Crystal & System & Theory & Remark & Quadrupole coupling constant C_Q of ¹¹⁵In [MHz] & Quadrupolar asymmetry \\
\hline
amorphous InGaZnO₄ cooled from the melt at 270 K/ps & In atom (bonded to 5 O; to 6 O without the defect; 2.43 Å from the defect) at an O vacancy (charge 0; the missing O was bonded to 1 In, 1 Ga and 1 Zn; nearest metals Ga at 1.6 Å, In at 2.4 Å, Zn at 2.5 Å, Zn at 2.8 Å and In at 3.0 Å) & r²SCAN & such values missed their lab check, which had only other elements; a learned potential made the glass; it may ionize in a larger cell; the sign means little, as η is near 1 & 283 & 0.94 \\